Task: estimate the r2SCAN result for m-HfO<sub>2</sub> (130) twin boundary (remark: not checked against measurements; a lower structure may exist).
Answer: work of separation to the crystal's plain, relaxed faces 3.50 J/m²

Q: What does r2SCAN give for the Σ61 (954)[-111] symmetric tilt grain boundary in fcc Al (remark: not checked against measurements)?
A: The work of separation to the crystal's plain, relaxed faces is 1.53 J/m² and the work of cleaving the perfect crystal on the boundary's planes is 2.15 J/m².

Q: What does r2SCAN give for the (43-74) twin boundary of TaN in its WC-type structure (remark: not checked against measurements; a lower structure may exist)?
A: The work of separation to the crystal's plain, relaxed faces is 3.88 J/m².

Task: estimate the r2SCAN result for the Σ49 (9-14)[11-2] symmetric tilt grain boundary in bcc W (remark: not checked against measurements).
Answer: work of separation to the crystal's plain, relaxed faces 5.03 J/m² and work of cleaving the perfect crystal on the boundary's planes 8.05 J/m²

Q: What does r2SCAN give for the bcc Ta Σ57 (871)[-111] symmetric tilt grain boundary (remark: not checked against measurements; may depend on the cell's size)?
A: The work of separation to the crystal's plain, relaxed faces is 4.45 J/m².

Q: What does r2SCAN give for the Σ41 (540)[001] symmetric tilt grain boundary in fcc Au (remark: not checked against measurements; may depend on the cell's size)?
A: The work of separation to the crystal's plain, relaxed faces is 1.97 J/m².

Task: estimate the r2SCAN result for the Σ3 (112)[1-10] symmetric tilt grain boundary in rock-salt ZrN (remark: not checked against measurements).
Answer: work of separation to the crystal's plain, relaxed faces 2.94 J/m² and work of cleaving the perfect crystal on the boundary's planes 5.15 J/m²

Task: estimate the r2SCAN result for the Σ43 (335)[1-10] symmetric tilt grain boundary in fcc Ag (remark: not checked against measurements; a lower structure may exist; may depend on the cell's size).
Answer: work of separation to the crystal's plain, relaxed faces 1.65 J/m²